Calculated properties

CdSnS (P21/m) was studied in hybrid DFT (HSE06), where its calculated energy band gap equals 0.00 eV.
PbNb2O6 (C2/m) (-3% biaxial strain in the (001) plane) was studied in ωB97X, where its calculated energy band gap equals 8.87 eV.
Within hybrid DFT (HSE06), Sr₂BiTaO₆ (C2/m) is found to have a calculated energy band gap of 3.41 eV.
ZrSnO4 (Cmmm) was studied in DD-RSH-CAM, where its calculated energy band gap equals 5.03 eV.